Simulation summary

Compound & Space group & Case & Method & Remark & Average DOS within approximately ±0.4 eV of the Fermi level [states/eV per atom] \\
\hline
orthorhombic CoNiGeSi & Pmm2 & $\mathrm{Cu_{Ni}}$, doped with 25% copper & AM05 & doubtful: the average over energy may be far from the value at the Fermi level itself, and can even change the other way & 0.485 \\
tetragonal NiCu$_2$Zn & P4/mmm & $\mathrm{V_{Cu}}^{×}$, (001)-oriented, in-plane biaxial strain of -1.6%, supercell size 32 atoms & GGA-PBEsol & - & 0.306 \\
Nb$_4$AlC$_3$ MAX phase & - & $\mathrm{Ga_{Al}}$, doped with 16.7% gallium & GGA-PBEsol & - & 0.290 \\
trigonal TaMoS$_3$Se & P3m1 & - & rev-vdW-DF2 & - & 0.355 \\
tungsten molybdenum rhenium sulfide WMo₂ReS₈ & Pmm2 & P atom occupying a S lattice site (P(S)) (next to 1 Mo and 2 W), x_P = 6.25% & optB88-vdW & - & 0.298 \\
orthorhombic In$_4$PAs$_2$Sb & Cmmm & - & GGA-PBE & - & 0.488 \\
orthorhombic TaTi$_3$Si$_4$ & Pmmm & - & revTPSS & - & 0.571 \\
CuGaS2 & R-3m & - & r²SCAN & - & 0.317 \\